compound  symmetry  system  measured  method  remark  electron effective mass m* [m_0]
SnHfO$_{2}$S  P4/mmm  external pressure of 6 GPa  -  GLLB-SC  -  0.15
WMoS$_{2}$Se$_{2}$  P3m1  under biaxial strain of +1.5% in the (0001) plane  -  PBE+D3(BJ)  doubtful  0.61
vacancy-ordered double perovskite Cs2TeCl6  Fm-3m  -1.5% uniaxial strain along [110]  -  GLLB-SC  doubtful  0.74
Ge$_{3}$Si$_{13}$  Cm  +1.6% equibiaxial strain in (001), other strain components zero  -  GGA-PBEsol  -  0.26
KBiHf$_{2}$O$_{6}$  Amm2  +2.4% equibiaxial strain in (001), other strain components zero  -  GGA-PBE  doubtful  1.19
YAlN$_{2}$  R-3m  -  -  GGA-PBEsol  -  0.31
rock-salt RbBr  Fm-3m  -1.5% biaxial strain in the (110) plane  -  r²SCAN  -  0.38
LaYTa$_{2}$O$_{8}$  P2  under biaxial strain of +2.4% in the (001) plane  -  GGA-PBE  doubtful: the k-points may have missed a band edge, or a crossing of bands  1.94
In2Ga3Al3N8  Pm  -3% biaxial strain in the (001) plane  -  mBJ  -  0.30
Al$_{2}$TeO$_{6}$  Cmmm  -  -  GGA-PBE  -  0.28
anatase titanium dioxide  I4$_{1}$/amd  -  electron mass = 1 m_e (anatase, smallest effective mass, slightly oxygen-deficient)  GFN1-xTB (tight binding)  doubtful  1.04
InZnSiN$_{3}$  Cc  under biaxial strain of +2.4% in the (001) plane  -  GGA-PBEsol  -  0.21
cubic perovskite lanthanum aluminate  -  under biaxial strain of +1.6% in the (001) plane  -  DFT-LDA  -  0.50
Li$_{2}$BaSrBr$_{6}$  P4/mmm  -  -  PBE+D3  -  0.30
Ba$_{3}$In$_{2}$O$_{3}$S$_{3}$  Imm2  -  -  PBE+D3  -  0.42
calcium fluoride  Fm-3m  under biaxial strain of -0.5% in the (111) plane  -  AM05  -  0.56
Sr2TiZrO6  P4/mmm  on the lattice of Ca2TiZrO6  -  GGA-PBEsol  -  0.57
arsenic triiodide  R-3  -  -  r2SCAN+D3(BJ)  -  0.69
2H-tungsten diselenide  -  under biaxial strain of -0.5% in the (0001) plane  -  PBE+D3(BJ)  -  0.43
P-gold(I) bromide  -  -  -  PBE+D3(BJ)  doubtful  0.72
InAlN$_{2}$  P3m1  +3% uniaxial deformation along [0001]  -  PBE+D3(BJ)  -  0.10
Cd4SiS6  Cc  +1.8% shear strain between [010] and [100]  -  GGA-PBEsol  -  0.18
PbHgS$_{2}$  R3m  -  -  GGA-PBE  -  0.20
MgZnAl$_{4}$O$_{8}$  F-43m  under biaxial strain of +1.5% in the (111) plane  -  GGA-PBEsol  -  0.35